InGaZnO4 (P2/m), substitutional N on the O site (N(O)), with an ordered cation distribution, O site with local environment 2 Ga + 2 Zn, mean neighbour distance 2.03 Å, net spin moment 2 μB when the charge is +1 and 1 μB when it is 0, in a metastable geometry when it is +1
functional: hybrid DFT (HSE06)
remark: one charge is never the lowest (negative U)
generalised configuration coordinate offset ΔQ between the +1 and 0 charge states: 2.27 amu^½ Å
largest single-atom relaxation between charge states +1 and 0: 0.17 angstrom

polar orthorhombic (Pca21) HfO2 with In on 3.12% of the cation sites and Nb on 3.12% of the cation sites, stress-free, one quasi-random Hf30InNbO64 cell, single domain, axis 1 the long one and 3 along the polarization as counted from fluorite
functional: DFT (LDA)
remark: not checked against measurements
piezoelectric stress constant e33: -1.47 C/m²
piezoelectric stress constant e31: -1.39 C/m²
piezoelectric stress constant e32: -1.37 C/m²
piezoelectric stress constant e15: -0.17 C/m²
piezoelectric stress constant e24: 0.71 C/m²